Calculated properties

α-quartz SiO2(0001) with a geminal silanol surface concentration of 9.7 × 10¹⁴ cm⁻², C atom (bonded to 3 H and Al; one of 2 alike) of intact adsorbed AlMe2Cl, adsorbed at an areal density of 0.70/nm² / r2SCAN on r2SCAN+rVV10 geometries / Q_Bader of C (ground state) -0.73 e / final-state Bader charge of C, including the core-hole charge -1.37 e / number of electrons gained by the adsorbate on core-hole formation from Bader analysis, which overestimates the charge transfer 0.06 / highest minus lowest initial-state C 1s core-level shift (CLS) among like atoms 0.17 eV